{"compound": "ScAgSe2", "space_group": "P2_12_12_1", "system": "(100) facet, 9.9 Å slab", "method": "PBEsol", "conduction band minimum below the vacuum level [eV]": 4.5}
{"compound": "Ge11C", "space_group": "C2", "system": "(100) facet, 8.1 Å slab", "method": "PET-MAD-S 1.6 (machine-learned potential)", "surface formation energy [J/m2]": 0.8}